DFT results

Crystal	Space group	Functional	Maximum on-site magnetic moment [Bohr magnetons]	Magnetization [T]	abs(P(E_F)) [%]	Energetic preference for ferromagnetism over the lowest-lying alternative ordering [meV per magnetic atom]
MnNi5Ge3	P63/mcm	r2SCAN meta-GGA	3.58	0.41	1	12